{"formula": "monoclinic MgBeO2", "sg": "Cm", "xc": "DFT (PBE)", "mean atomic volume [Å^3/atom]": 9}
{"formula": "cubic Y3ErNi4Sb4", "sg": "P-43m", "xc": "PET-OMat-S (machine-learned potential)", "mean atomic volume [Å^3/atom]": 21}
{"formula": "HfPt2SeS4Te", "sg": "Cm", "xc": "PBE+D3(BJ)", "mean atomic volume [Å^3/atom]": 21}
{"formula": "trigonal Si3GeSn2", "sg": "P3m1", "xc": "DFT (PBEsol)", "mean atomic volume [Å^3/atom]": 25}